[HISS] O vacancy (V_O) near the interface in Al-doped HfO2 on SiO2 on Si(001), 0.5 Å into the amorphous SiO2 from interface 2, the first interface of SiO2 with HfO2 (remark: one site in one model; one charge is only metastable; includes a wider rearrangement of the stack; the same calculation in HSE06 missed its lab check): Fermi energy relative to the Si VBM at which charge states +2 and 0 are equally stable = -0.20 eV, Fermi energy relative to the Si VBM at which charge states +1 and 0 are equally stable = -1.24 eV
[TASK] complex of hydrogen with silicon-site sulfur close to where Si4O5N2 meets (001)-oriented Si, 2.9 Å from interface 1 on the Si side (remark: one site in one model; one charge is only metastable; the same calculation in HSE06 missed its lab check): Fermi energy relative to the Si VBM at which charge states 0 and -1 are equally stable = 1.28 eV
[HSE06] near-interfacial V_N (Cl added) in Si3N4/Si(001), 0.1 Å from interface 1 on the Si side (remark: one site in one model; one charge is only metastable; includes a wider rearrangement of the stack; this method missed its lab check): Fermi energy relative to the Si VBM at which charge states -1 and -2 are equally stable = 1.50 eV
[HISS] complex of hydrogen with silicon-site aluminum close to where SiO2 meets (001)-oriented Si, 3.6 Å from interface 1 on the Si side (remark: one site in one model; one charge is only metastable; the passivant doesn't stay bonded at the defect; the same calculation in HSE06 missed its lab check): Fermi energy relative to the Si VBM at which charge states 0 and -2 are equally stable = 1.84 eV
[r²SCAN] H_i near the interfaces of the Hf0.5Zr0.5O2/SiO2/Si(001) stack, depth 1.3 Å in a-SiO2 from interface 1, top Si(001) face/SiO2, binds to 1 Si in charge state +1 and to 1 Si in charge state -1 (remark: one site in one model; its rebonding leaves an atom further out short of a bond; not converged with the cell's size; the same calculation in HSE06 missed its lab check): Fermi energy relative to the Si VBM at which charge states +1 and 0 are equally stable = 0.17 eV
[HISS] near-interfacial V_O (S added) in HfO2/Si(001), depth 0.3 Å into a-HfO2 above interface 1, the upper Si(001) face (remark: one site in one model; includes a wider rearrangement of the stack; the same calculation in HSE06 missed its lab check): Fermi energy relative to the Si VBM at which charge states +2 and 0 are equally stable = 0.83 eV
[TASK] silicon vacancy close to the Si(001)/Al2O3 interface, 4.6 Å into the Si from interface 2, the lower (001) face of Si against Al2O3, at a site bonded to 4 Si (remark: one site in one model; a nearby site is lower; a lower state of another sort isn't counted; the same calculation in HSE06 missed its lab check): Fermi energy relative to the Si VBM at which charge states 0 and -1 are equally stable = 0.78 eV
[TASK] O atom substituting the N of an N dangling bond with two Si back-bonds near the interface of Si2N2O with Si(001), depth in a-Si2N2O = 0.4 Å, relative to interface 1 (remark: one site in one model; one charge is only metastable; the same calculation in HSE06 missed its lab check): Fermi energy relative to the Si VBM at which charge states +2 and 0 are equally stable = -0.75 eV, Fermi energy relative to the Si VBM at which charge states +1 and 0 are equally stable = -1.82 eV